Calculated properties

Q: What does r2SCAN-D4//ωB97X-D3(BJ) give for the gas-phase dissociation EtCHO → C2H5 + HCO (parent molecule: propanal) (remark: not checked against measurements)?
A: The bond cleavage energy at 0 K is 3.26 eV.

Q: What does PBE0-D3(BJ)//ωB97X-D3(BJ) give for the gas-phase dissociation MeOCH2CH2OMe → CH3OCH2CH2O + CH3 (parent molecule: 1,2-dimethoxyethane) (remark: not checked against measurements)?
A: The bond cleavage energy at 0 K is 3.32 eV.

Task: estimate the ωB97M-V//ωB97X-D3(BJ) result for the gas-phase dissociation [ZnCl2]2 → ZnCl2 + ZnCl2 (remark: not checked against measurements).
Answer: bond cleavage energy at 0 K 0.89 eV

Q: What does CCSD(T)//ωB97X-D3(BJ) give for the gas-phase dissociation C2F3Br → CF2CBr + F (parent molecule: bromotrifluoroethylene) (remark: not checked against measurements)?
A: The bond cleavage energy at 0 K is 4.97 eV.

Q: What does r2SCAN-D4//ωB97X-D3(BJ) give for the splitting of a free CH2FCF3 molecule into neutral CF3CHF and H fragments (parent molecule: 1,1,1,2-tetrafluoroethane) (remark: not checked against measurements)?
A: The bond cleavage energy at 0 K is 4.07 eV.

Q: What does ωB97M-V//ωB97X-D3(BJ) give for the splitting of a free MnOBr2 molecule into neutral MnBr2 and O fragments (remark: not checked against measurements)?
A: The bond cleavage energy at 0 K is 2.12 eV.

Task: estimate the CCSD(T)//ωB97X-D3(BJ) result for the gas-phase dissociation VO(OMe)2 → V(OMe)2 + O (remark: not checked against measurements; some of this molecule's thresholds have a large triples correction).
Answer: bond cleavage energy at 0 K 6.28 eV

Task: estimate the ωB97M-V//ωB97X-D3(BJ) result for the gas-phase dissociation GaMe(NH3) → Ga(NH3) + CH3 (remark: not checked against measurements).
Answer: bond cleavage energy at 0 K 2.65 eV

Q: What does ωB97M-V//ωB97X-D3(BJ) give for the splitting of a free Te(SiH3)Cl molecule into neutral Te(SiH3) and Cl fragments (remark: not checked against measurements)?
A: The bond cleavage energy at 0 K is 2.49 eV.

Task: estimate the CCSD(T)//ωB97X-D3(BJ) result for CH3CF=CH2(g) dissociating to CH3CCH2(g) and F(g) (parent molecule: 2-fluoropropene) (remark: not checked against measurements).
Answer: bond cleavage energy at 0 K 5.31 eV

Task: estimate the r2SCAN-D4//ωB97X-D3(BJ) result for the gas-phase dissociation Me2CO → CH3C(O)CH2 + H (parent molecule: acetone) (remark: not checked against measurements).
Answer: bond cleavage energy at 0 K 3.86 eV

Q: What does CCSD(T)//ωB97X-D3(BJ) give for the splitting of a free BCl3(PH3) molecule into neutral BCl2(PH3) and Cl fragments (remark: not checked against measurements)?
A: The bond cleavage energy at 0 K is 4.46 eV.

Task: estimate the r2SCAN-D4//ωB97X-D3(BJ) result for the gas-phase dissociation MoF5(OH) → MoF4(OH) + F (remark: not checked against measurements).
Answer: bond cleavage energy at 0 K 3.93 eV

Task: estimate the B2GP-PLYP-D3(BJ)//ωB97X-D3(BJ) result for the gas-phase dissociation GeMe3(NSi2H6) → GeMe3 + NSi2H6 (remark: not checked against measurements).
Answer: bond cleavage energy at 0 K 4.30 eV

Task: estimate the ωB97M-V//ωB97X-D3(BJ) result for the gas-phase dissociation InMe2(SH) → InMe2 + SH (remark: not checked against measurements).
Answer: bond cleavage energy at 0 K 3.43 eV

Task: estimate the CCSD(T)//ωB97X-D3(BJ) result for the gas-phase dissociation Se(NH2)(NEtMe) → Se(NH2) + NEtMe (remark: not checked against measurements).
Answer: bond cleavage energy at 0 K 2.02 eV

Task: estimate the CCSD(T)//ωB97X-D3(BJ) result for the gas-phase dissociation C2HF5 → C2F5 + H (parent molecule: pentafluoroethane) (remark: not checked against measurements).
Answer: bond cleavage energy at 0 K 4.41 eV

Q: What does B2GP-PLYP-D3(BJ)//ωB97X-D3(BJ) give for WO2(NH2)(g) dissociating to WO2(g) and NH2(g) (remark: not checked against measurements)?
A: The bond cleavage energy at 0 K is 4.66 eV.

Q: What does r2SCAN-D4//ωB97X-D3(BJ) give for WCl4(NH2)(g) dissociating to WCl4(g) and NH2(g) (remark: not checked against measurements)?
A: The bond cleavage energy at 0 K is 3.11 eV.

Task: estimate the CCSD(T)//ωB97X-D3(BJ) result for the splitting of a free CFCl2 molecule into neutral CCl2 and F fragments (remark: not checked against measurements).
Answer: bond cleavage energy at 0 K 4.07 eV

Q: What does B2GP-PLYP-D3(BJ)//ωB97X-D3(BJ) give for the gas-phase dissociation MoCpCl(CO)2 → MoCp(CO)2 + Cl (remark: not checked against measurements; a ground state's spin is unsure)?
A: The bond cleavage energy at 0 K is 4.00 eV.

Task: estimate the CCSD(T)//ωB97X-D3(BJ) result for the splitting of a free GeHI2 molecule into neutral GeHI and I fragments (remark: not checked against measurements).
Answer: bond cleavage energy at 0 K 1.35 eV

Task: estimate the B2GP-PLYP-D3(BJ)//ωB97X-D3(BJ) result for the splitting of a free HfI2 molecule into neutral HfI and I fragments (remark: not checked against measurements; includes a large, rough spin-orbit shift; spin-contaminated).
Answer: bond cleavage energy at 0 K 3.93 eV

Task: estimate the r2SCAN-D4//ωB97X-D3(BJ) result for the gas-phase dissociation SnCl(OMe) → SnCl + OCH3 (remark: not checked against measurements).
Answer: bond cleavage energy at 0 K 3.30 eV

Q: What does ωB97M-V//ωB97X-D3(BJ) give for the gas-phase dissociation Rh(C5Me5)(cod) → Rh(cod) + C5Me5 (cod: 1,5-cyclooctadiene) (remark: not checked against measurements)?
A: The bond cleavage energy at 0 K is 3.95 eV.

Q: What does r2SCAN-D4//ωB97X-D3(BJ) give for the gas-phase dissociation IrCp(chd) → Ir(chd) + Cp (chd: 1,3-cyclohexadiene) (remark: not checked against measurements)?
A: The bond cleavage energy at 0 K is 5.21 eV.

Q: What does r2SCAN-D4//ωB97X-D3(BJ) give for the gas-phase dissociation BMe2(NMe3) → BMe2 + NMe3 (remark: not checked against measurements)?
A: The bond cleavage energy at 0 K is 1.03 eV.

Task: estimate the PBE0-D3(BJ)//ωB97X-D3(BJ) result for the gas-phase dissociation ZnMePh → ZnMe + Ph (remark: not checked against measurements).
Answer: bond cleavage energy at 0 K 3.40 eV

Task: estimate the r2SCAN-D4//ωB97X-D3(BJ) result for the gas-phase dissociation AsH(iPr) → AsH + iPr (remark: not checked against measurements).
Answer: bond cleavage energy at 0 K 2.12 eV

Task: estimate the PBE0-D3(BJ)//ωB97X-D3(BJ) result for Zr(CF3)Cl3(g) dissociating to ZrCl3(g) and CF3(g) (remark: not checked against measurements).
Answer: bond cleavage energy at 0 K 2.66 eV

Q: What does PBE0-D3(BJ)//ωB97X-D3(BJ) give for the gas-phase dissociation Ru(CO)2(PF3) → Ru(CO)(PF3) + CO (remark: not checked against measurements; a ground state's spin is unsure)?
A: The bond cleavage energy at 0 K is 1.82 eV.

Q: What does r2SCAN-D4//ωB97X-D3(BJ) give for the splitting of a free ZrF4(AsH3) molecule into neutral ZrF3(AsH3) and F fragments (remark: not checked against measurements)?
A: The bond cleavage energy at 0 K is 6.69 eV.